Formula  Space group  Case  Method  Remark  Principal ⁷³Ge hyperfine value (smallest in size) [MHz]  Principal ⁷³Ge hyperfine value (middle in size) [MHz]  Principal ⁷³Ge hyperfine value (largest in size) [MHz]
diamond-cubic germanium  -  Mn interstitial defect, at the measured lattice, charge +2, spin 5/2, about Td symmetry, nucleus: Ge with 4 Ge at 2.45 to 2.53 Å and 1 Mn at 2.88 Å, 2.88 Å from the atom with the most spin, mean of 6 alike  hybrid DFT (HSE06)  the isotropic part lacks core polarization  -1.87  -2.00  -3.24
monoclinic zirconium(IV) oxide  P2_1/c  Al-on-Zr substitution next to a Ge-on-Zr substitution, charge 0, spin 1/2, about C1 symmetry, nucleus: Ge with 4 O at 1.80 to 1.83 Å, part of the defect, 2.7 Å from the atom with the most spin  hybrid DFT (HSE06)  a lower, rearranged state exists; the isotropic part lacks core polarization  3.32  3.53  3.90
rutile germanium(IV) oxide  -  Hg-on-Ge substitution, charge +1, spin 1/2, about D2h symmetry, nucleus: Ge with 6 O at 1.84 to 1.92 Å, 2.96 Å from the atom with the most spin, mean of 2 alike  hybrid DFT (HSE06)  the isotropic part lacks core polarization  2.36  2.46  2.48
hexagonal lanthanum sesquioxide  P-3m1  Ge-on-La substitution next to a Ge-on-La substitution, charge -1, spin 1/2, about C1 symmetry, nucleus: Ge with 3 O at 1.93 to 1.97 Å, part of the defect, 4.18 Å from the atom with the most spin  hybrid DFT (HSE06)  this charge is never the stable one; the isotropic part lacks core polarization  -0.21  -0.22  -0.34